Simulation summary

| compound | space group | system | functional | remark | result |
|---|---|---|---|---|---|
| Sc2FeGe4Sn2 | I4/mmm, no. 139 | - | hybrid DFT (HSE06) | - | density of states within about 0.2 eV of the Fermi level 0.237 states/eV per atom |
| TaV3Ir2Co4 | Amm2 | - | BEEF-vdW | - | computed band gap 0.00 eV |
| Mg3La4Sn intermetallic | R-3m, no. 166 | - | hybrid DFT (HSE06) | - | density of states within about 0.2 eV of the Fermi level 0.700 states/eV per atom |
| Ti2MnFePd2Al2 | P-4m2, no. 115 | - | MACE-MPA-0 (machine-learned potential) | - | lowest optical phonon at the zone centre (negative if imaginary) 92.23 cm⁻¹ |
| Mn3ZnSeTe3 | P3m1, no. 156 | at the lattice parameters of Cd3ZnSeTe3 | DFT (LDA) | - | net moment 1.86 μB/atom |
| lead zinc oxide (PbZn2O3) | Immm, no. 71 | - | hybrid DFT (HSE06) | - | longest distance from Zn to its first shell of neighbours 2.135 Å |
| Li5PTe | P4/mmm, no. 123 | - | HSE12 | - | computed band gap 1.98 eV |
| Cu2ZnSnS4 | Fmm2 | - | evGW0@r²SCAN | - | computed band gap 0.72 eV |
| Sn2Zr2S7Se | P3m1, no. 156 | - | rev-vdW-DF2 | - | computed smallest direct gap 1.016 eV |
| MgCa | Pm-3m | - | DFT-PBEsol | doubtful | mean Fermi velocity 5.308 10⁵ m/s; Poisson's ratio (Hill average) 0.256 |
| rubidium lithium hafnium telluride (Rb2Li2HfTe4) | C2/m, no. 12 | - | DFT-PBEsol | doubtful | mean electron mass 0.27 m_e |
| C2CuN2Se2 | C2/m, no. 12 | external pressure of 0.5 GPa | DFT (LDA) | - | volume 16.2 Å³/atom |